DFT results

rev-vdW-DF2 run on CH3C(CH)OH adsorbed on Ir(100) finished: shortest bond from adsorbate C to surface Ir = 2.06 Å, shortest bond from adsorbate O to surface Ir = 2.19 Å, C-H bond length within the adsorbate = 1.10 Å, longest C-C bond length within the adsorbate = 1.52 Å, C-O bond length within the adsorbate = 1.49 Å, O-H bond length within the adsorbate = 0.98 Å